DFT results

At the DFT-PBEsol level, YAl2Hf3C5N in P1, No. 1 (same cell size and shape as YSc2Hf3C5N) shows a N(E) within ~0.4 eV of EF of 0.416 states/eV per atom.
According to DFT-PBEsol, AgCu2Al in P4/mmm has a C13 of 133.0 GPa, a C33 of 154.6 GPa, a C44 of 88.16 GPa, an isotropic Poisson ratio (VRH) of 0.361, a vL (polycrystal) of 4.908 km s⁻¹ and a vt (polycrystal) of 2.290 km s⁻¹.
At the DFT-HSE06 level, InGeP in P3m1, No. 156 shows a N(E) within ~0.2 eV of EF of 0.263 states/eV per atom and a ⟨vF⟩ of 10.90 10⁵ m/s.
According to HLE17, CdPbSeTe in P4/nmm, No. 129 (same cell size and shape as CdHgSeTe) has a N(E) within ~0.2 eV of EF of 0.128 states/eV per atom.
According to DFT-r2SCAN, Hf4AuCu2Ga in R-3m, No. 166 has a C33 of 211.2 GPa, a C44 of 27.82 GPa, an isotropic Poisson ratio (VRH) of 0.396, a vL (polycrystal) of 3.769 km s⁻¹, a vt (polycrystal) of 1.563 km s⁻¹ and a Debye temperature from elastic constants of 201.8 K.
According to HSE06+D3(BJ), C6Br4S4 in P21/c has a calculated direct gap Eg,dir of 2.067 eV and a hole effective mass (harmonic mean over directions) of 1.182 m₀.
At the evGW@r2SCAN level, La2Hf2SiO9 in C2/m, No. 12 shows a calculated bandgap energy of 7.56 eV.
At the HSE06+D3 level, C4H6N4O3Se2 in P-1, No. 2 shows a calculated direct gap Eg,dir of 4.356 eV.